Computed values

[transition-state theory on HSE06-D3(BJ)//r2SCAN+rVV10] amorphous Si2N2O with 1.7 NH2, 3.4 OH and 3.4 NH per nm², reaction N-H* + Ge2H6 → N-GeH3* + GeH4, 1.18 nm² cell, gas at 10 Pa (remark: r2SCAN+rVV10 missed its lab check on sticking probabilities; a higher saddle may lie on the way; an approximate top, which may be no true saddle; its edge-sharing tetrahedra may be unusually reactive; one patch of a glass that a learned potential made; the slab has a lower form; with estimated vibrations): Arrhenius Ea of the reaction from the adsorbed state at 250 °C = 1.75 eV, lg(k/s⁻¹) for the reaction starting from the adsorbed state, 250 °C = -5.0, log10(k_−1/s⁻¹) for the reverse step at 250 °C = -0.4, log10 γ (γ = reaction probability per collision) at 250 °C = -16.2